First-principles data

crystal, space group, case, functional, remark, result
SnTl2Se2O8, "R-3m, #166", -, r2SCAN, -, enthalpy of formation -0.91 eV/atom
Ag5Sn, "P-62m, #189", -2% biaxial strain in the (0001) plane, PBEsol, -, "near-Fermi-level density of states (DOS, window half-width ≈ 0.2 eV) 0.294 states/eV per atom; half-trace of the in-plane stress tensor (compression negative) -4.568 GPa"
Ir2PdGa, P4/mmm, -, RPA@r2SCAN, doubtful: it includes the strain energy of another functional's geometry, enthalpy of formation -0.10 eV/atom
KLiHgSe2, "I-4m2, #119", -, PBEsol, without LO-TO splitting, highest optical phonon frequency at Γ 293 cm^-1